Computed values

Ga1 Mn4 Ni15 (P4/mmm, tetragonal) | DFT-r2SCAN | electrons per atom (filled shells, Mn 3d): 5.7 | band centre from the Fermi level (filled shells, Mn 3d): -2.52 eV | electrons per atom (filled shells, Ni 3d): 8.8 | band centre from the Fermi level (filled shells, Ni 3d): -2.08 eV | electrons per atom (filled shells, Ga 4s): 1.3 | band centre from the Fermi level (filled shells, Ga 4s): -7.55 eV